| formula | case | theory | remark | result |
|---|---|---|---|---|
| SiO$_2$ on (001)-oriented Si$_{0.75}$Ge$_{0.25}$ strained to match the silicon lattice | Si atom (bonded to 3 O at 1.63 to 1.66 Å and 1 Si at 2.56 Å; 1.4 Å from the defect's centre; 3.2 Å into the amorphous SiO2 from the interface) at an O vacancy (charge 0; 2.2 Å into the amorphous SiO2 from the interface) in a stack | HSE06 ΔSCF | atoms' shifts narrowly missed their lab check; one small model of the interface; the alloy is an ordered stand-in; the frozen core made Si's shifts 12% too large in test molecules; includes this model's interface dipole | Si 2p BE shift (reference: mean line position inside defect-free Si$_{0.75}$Ge$_{0.25}$) 3.72 eV |
| (001)Si/SiO$_2$ structure (model no. 2) | Si atom (bonded to 1 O at 1.68 Å and 3 Si at 2.36 to 2.38 Å; 1.9 Å from the defect's centre; 2.6 Å into the Si from the interface) at a regular Si-Si bond with added Cl (charge 0; spin moment 1 μB; 1.0 Å into the Si from the interface) in a stack | PBEsol ΔSCF on HSE06 geometries | atoms' shifts narrowly missed their lab check; one small model of the interface; the mean of any spin-split line; the named bond stays whole, and another breaks; the frozen core made Si's shifts 12% too large in test molecules | Si 2p binding energy minus its mean over interior atoms of the silicon without the defect 0.95 eV |
| SiO$_2$ on the (0001) and (000-1) surfaces of 4H-SiC | Si atom (bonded to 3 C at 1.87 to 1.98 Å; 1.9 Å from the defect's centre; 3.1 Å into the 4H-SiC from the interface at the Si face (0001) of 4H-SiC) at a C vacancy (charge 0; 1.3 Å into the 4H-SiC from the interface at the Si face (0001) of 4H-SiC) in a stack | r²SCAN ΔSCF on HSE06 geometries | atoms' shifts narrowly missed their lab check; one small model of the interface; atoms move off their sites; the frozen core made Si's shifts 12% too large in test molecules | Si 2p XPS peak shift toward higher binding energy relative to the mean line inside defect-free 4H-SiC -0.55 eV |
| Si$_3$N$_4$/Al$_{0.25}$Ga$_{0.75}$N (polar faces) | Si atom (bonded to 4 N at 1.66 to 1.76 Å; 3.4 Å from the defect's centre; 3.3 Å into the amorphous Si3N4 from the interface at the N face (000-1) of Al0.25Ga0.75N) at an N vacancy (charge -1; 4.0 Å into the amorphous Si3N4 from the interface at the N face (000-1) of Al0.25Ga0.75N) in a stack | HSE06 ΔSCF | atoms' shifts narrowly missed their lab check; one small model of the interface; a bond of the stack has broken; the frozen core made Si's shifts 12% too large in test molecules | E$_B$(Si 2p, with defect) − E$_B$(Si 2p, same atom without defect) -0.32 eV |
| HfO2/SiO2 on Si(001) | Si atom (bonded to 3 O at 1.61 to 1.63 Å and 1 Si at 2.38 Å; 1.3 Å from the defect's centre; 2.3 Å into the amorphous SiO2 from the SiO2/HfO2 interface nearest the channel's upper face) at an O vacancy (charge 0; 2.1 Å into the amorphous SiO2 from the SiO2/HfO2 interface nearest the channel's upper face) in a stack | HSE06 ΔSCF | atoms' shifts narrowly missed their lab check; one small model of the interface; the frozen core made Si's shifts 12% too large in test molecules | E$_B$(Si 2p, with defect) − E$_B$(Si 2p, same atom without defect) -0.59 eV |